Computed values

Compound & Space group & Case & Method & Calculated band gap [eV] & experiment \\
\hline
YBrClI & P$\bar{1}$, no. 2 & uniaxial strain ε = -1% along [010] & RS-DDH & 4.1 & - \\
BaSrMnZn₂As₂O₂ & I4mm, No. 107 & under biaxial strain of +1% in the (001) plane & HSE06 & 0.0 & - \\
Au$_4$CuIn$_4$ & I$\bar{4}$2m, no. 121 & - & optB88-vdW & 0.0 & - \\
BaMgCu & P4/nmm, no. 129 & - & sX-LDA & 0.0 & - \\
C$_{10}$H$_6$O$_2$ & P$\bar{1}$, no. 2 & - & HSE06+D3 & 3.8 & - \\
WCo4Rh4 & Cm & +2% biaxial strain in the (100) plane, other dimensions held & HSE12 & 0.0 & - \\
Mg4SiGeO8 & F-43m & -1.5% biaxial strain in the (001) plane & TPSS & 4.3 & - \\
wurtzite ZnO & P6$_3$mc, no. 186 & +1.5% [11$\bar{2}$0]/[1$\bar{1}$00] shear strain & HSE06 & 2.5 & unstrained ZnO (wurtzite, P63mc): band gap = 3.2 eV \\